compound & symmetry & case & functional & remark & result \\
\hline
trigonal Al$_3$Cu$_2$RhZr$_3$ & P31m, no. 157 & - & PBEsol & - & D(E) averaged from about 0.4 eV below to about 0.4 eV above E$_F$ 0.783 states/eV per atom \\
Mo$_5$V$_6$Ti & - & (010)-cut slab, about 13 Å thick ({110} on the underlying cubic axes), with Mn for the outermost V & PBEsol & - & mean nearest-neighbor separation 2.526 Å; vertical distance between the top and bottom atoms 10.56 Å; nearest-neighbor distance between a substituted site and the rest of the film 2.412 Å \\
ZnSrBa$_2$ & - & (110)-cut slab, about 8 Å thick & vdW-DF2 & - & WF 2.81 eV \\
hexagonal InNi$_3$ & P6$_3$/mmc, no. 194 & (0001) facet, 6.2 Å film & r²SCAN & doubtful & D(E) averaged from about 0.2 eV below to about 0.2 eV above E$_F$ 0.680 states/eV per atom; spin polarisation of the electronic states near the Fermi level -45.92 % \\
NaLi2MoF6 & R-3 & Br substituting for F, 1 in 24 & DD-r²SCANH & - & calculated widest band gap in the vicinity of the Fermi level 7.775 eV; calculated energy of the lowest unoccupied state relative to the highest occupied state 7.775 eV; total magnetic moment per cell 12 μ_B; largest local spin magnetic moment μ$_{spin}$ 2.035 μ_B \\
tetragonal GaIr$_4$Sc$_5$ & P4/mmm, no. 123 & neutral scandium-on-iridium antisite (site 1 of 2), 40-atom cell, from the pure elements & PBEsol & doubtful & energy of formation 2.41 eV \\
orthorhombic WNb$_2$TaS$_8$ & Pmm2, no. 25 & - & rVV10 & - & D(E) averaged from about 0.4 eV below to about 0.4 eV above E$_F$ 0.570 states/eV per atom \\
monoclinic InZnPd$_2$Pt$_4$Mg$_8$ & P2/m, no. 10 & - & AM05 & doubtful: it includes the strain energy of another functional's geometry & ΔH$_{mix}$ relative to Mg$_4$Pt$_2$PdIn (R$\bar{3}$m) and Mg$_4$Pt$_2$PdZn (R$\bar{3}$m) 1.653 meV atom⁻¹ \\